First-principles data

ωB97M-V/SMD//B3LYP-D4 run on the fourth transition state in the aqueous cleavage of the Si-O bond of Si(C(CH3)3)(OH)2-OSiH3 (a cluster model of a low-k film or a silane's monolayer) by HF with H3O⁺, 3 further explicit waters, etchant at 1 mol/L, its parts already together, associative path; at this point: Si-O breaks finished: Si(central)–O(leaving) Wiberg index = 0.16, central Si atomic charge (IAO) = 1.82 e, intrinsic atomic orbital (IAO) charge of the departing oxygen = -0.87 e
ωB97M-V/SMD//B3LYP-D4 run on first intermediate in the aqueous cleavage of the Si-O bond of Si(OH)3-OH by HF2⁻ with NH4⁺, 3 further explicit waters, etchant at 1 mol/L, its parts already together, associative path; at this point: adduct finished: Si(central)–O(leaving) Wiberg index = 0.49
ωB97M-V/SMD//B3LYP-D4 run on first transition structure for scission of the Si-O bond of Si(OH)2F-OSi(OH)3, a molecular model of SiO2, by the F⁻ ion in water, no further explicit waters, etchant at 1 mol/L, associative path; at this point: Si-F forms finished: Si(central)–O(leaving) Wiberg index = 0.71, central Si atomic charge (IAO) = 1.98 e, intrinsic atomic orbital (IAO) charge of the departing oxygen = -1.03 e, Si-F Wiberg bond order (forming bond) = 0.18
ωB97M-V/SMD//B3LYP-D4 run on TS3 for Si–O cleavage by H3PO4 in the SiO2 cluster model Si(OH)2F-OSi(OH)3 in aqueous solution, 1 further explicit water, etchant at 1 mol/L, associative path; at this point: Si-O breaks finished: Si(central)–O(leaving) Wiberg index = 0.18, central Si atomic charge (IAO) = 1.99 e, intrinsic atomic orbital (IAO) charge of the departing oxygen = -0.88 e